{"formula": "tetragonal I4O12Zr", "sg": "P4/n, No. 85", "xc": "r2SCAN+rVV10", "calculated density [g/cc]": 5.09, "experiment": "density 5.01 g/cm³ (single crystal, direct density measurement)"}
{"formula": "monoclinic Al2CaGeO6", "sg": "C2/c, No. 15", "xc": "r2SCAN", "calculated density [g/cc]": 3.57}
{"formula": "TaZn2Al5", "sg": "C2/m", "xc": "r2SCAN", "remark": "elastically unstable", "calculated density [g/cc]": 5.87}
{"formula": "monoclinic Ge4Se6Si", "sg": "Cc, No. 9", "xc": "r2SCAN+rVV10", "remark": "elastically unstable", "calculated density [g/cc]": 4.37}
{"formula": "cubic FeInRhTi", "sg": "F-43m, No. 216", "xc": "r2SCAN", "calculated density [g/cc]": 8.81}
{"formula": "tetragonal BiO4Y", "sg": "I41/a, No. 88", "xc": "r2SCAN", "remark": "elastically unstable", "calculated density [g/cc]": 7.59}
{"formula": "orthorhombic C5H4O4", "sg": "Cmcm, No. 63", "xc": "r2SCAN+rVV10", "calculated density [g/cc]": 1.67}
{"formula": "trigonal InMo2O8V", "sg": "P-3m1, No. 164", "xc": "r2SCAN+U", "calculated density [g/cc]": 3.96}